Calculated properties

[PBE+U] Cr2AlF9 in Cmcm, no. 63: cell parameter a = 7.346 Å, unit cell dimension b = 12.47 Å, unit cell dimension c = 7.425 Å
[PBE+D3(BJ)] TaWSSe3 in P3m1, no. 156, -3% uniaxial strain parallel to [11-20]: cell parameter a = 3.312 Å, unit cell dimension c = 12.59 Å, crystallographic density D_x = 8.968 g/cm3, avg. NN distance r_NN = 2.509 Å, shortest Ta–neighbor distance in the first coordination shell = 2.560 Å, largest Ta–ligand distance in the first coordination shell = 2.584 Å
[DFT-PBEsol] TaSbO5 in Amm2, no. 38: E − E(Pmma ordering) = -4.204 meV per atom
[DFT-r2SCAN] TaWMo in Amm2, no. 38: average DOS within approximately ±0.2 eV of the Fermi level = 0.443 states/eV per atom